Simulation summary

compound; space group; method; result
wurtzite BAs; P63mc; r2SCAN meta-GGA; "quadrupole coupling size (As) 9.69 MHz; highest NQR line (As) 4.84 MHz"
Pd14 Sc1 Ta1; P4/mmm; r2SCAN meta-GGA; "quadrupole coupling size (Ta) 469 MHz; highest NQR line (Ta) 101 MHz"
Co3 Gd2 Zn14; R-3m; r2SCAN meta-GGA; "quadrupole coupling size (Co) 36.0 MHz; highest NQR line (Co) 7.54 MHz"
I6 K1 Na2 Sb1; R3; r2SCAN+rVV10; "quadrupole coupling size (Sb) 5.26 MHz; highest NQR line (Sb) 1.58 MHz"
Cu1 Mg1 Mn3 O8; C2/m; r2SCAN+U; "quadrupole coupling size (Mg) 8.54 MHz; highest NQR line (Mg) 2.52 MHz"
H8 K2 Sr1 Zn2; R-3m; r2SCAN meta-GGA; "quadrupole coupling size (Sr) 37.6 MHz; highest NQR line (Sr) 6.27 MHz; field gradient Vzz (Zn) -0.168 ×10²¹ V/m²; field gradient's asymmetry (Zn) 0.00; quadrupole coupling size (Zn) 0.495 MHz; highest NQR line (Zn) 0.148 MHz"
Bi2 Cs2 In1 Na1; Ibam; r2SCAN+rVV10; "quadrupole coupling size (Na) 1.73 MHz; highest NQR line (Na) 0.872 MHz; field gradient Vzz (In) 2.24 ×10²¹ V/m²; field gradient's asymmetry (In) 0.01; quadrupole coupling size (In) 41.8 MHz; highest NQR line (In) 6.97 MHz"
Al2 Au1 Ti2; P4/mbm; r2SCAN meta-GGA; "quadrupole coupling size (Al) 4.24 MHz; highest NQR line (Al) 1.25 MHz"
Bi4 Pd3 Sr2; Fmmm; r2SCAN+rVV10; "quadrupole coupling size (Bi) 251 MHz; highest NQR line (Bi) 40.2 MHz"
Mg1 Ni14 Ti1; P4/mmm; r2SCAN meta-GGA; "quadrupole coupling size (Ti) 6.13 MHz; highest NQR line (Ti) 1.31 MHz"
As1 Ba1 K1 S3; P21/c; r2SCAN+rVV10; "quadrupole coupling size (Ba) 20.8 MHz; highest NQR line (Ba) 11.0 MHz; field gradient Vzz (As) -19.2 ×10²¹ V/m²; field gradient's asymmetry (As) 0.32; quadrupole coupling size (As) 144 MHz; highest NQR line (As) 73.3 MHz"
Ba1 Ge1 Zn1; P-6m2; r2SCAN meta-GGA; "quadrupole coupling size (Zn) 31.7 MHz; highest NQR line (Zn) 9.51 MHz; field gradient Vzz (Ge) -2.26 ×10²¹ V/m²; field gradient's asymmetry (Ge) 0.00; quadrupole coupling size (Ge) 10.7 MHz; highest NQR line (Ge) 1.78 MHz"
Cu1 Ga3 Ge2 Y3; P-62m; r2SCAN meta-GGA; "quadrupole coupling size (Ge) 55.6 MHz; highest NQR line (Ge) 9.27 MHz"
Ba2Au4In3Sb; P-4m2; r2SCAN meta-GGA; "quadrupole coupling size (Sb) 201 MHz; highest NQR line (Sb) 60.2 MHz"
Mg1 Mo1 O6 Ti1; P42nm; r2SCAN meta-GGA; "quadrupole coupling size (Ti) 4.72 MHz; highest NQR line (Ti) 0.956 MHz; field gradient Vzz (Mo) -2.50 ×10²¹ V/m²; field gradient's asymmetry (Mo) 0.61; quadrupole coupling size (Mo) 1.33 MHz; highest NQR line (Mo) 0.375 MHz"
Ga2 In1 Pd8; Immm; r2SCAN meta-GGA; "quadrupole coupling size (Ga) 9.77 MHz; highest NQR line (Ga) 5.46 MHz"